Computed values

Compound  System  Functional  Remark  TS3 free energy referenced to the free reactants (H transfer, 25 °C) [kJ/mol]
the aqueous cleavage of the Si-O bond of SiF3-OSi(OH)F2 (a cluster model of SiO2) by F⁻  3 further explicit waters, etchant at 1 mol/L, associative path  ωB97M-V/SMD//B3LYP-D4  this method missed its lab check; in ωB97M-V/SMD it lies below a neighboring minimum, so is no barrier from that side  -20.1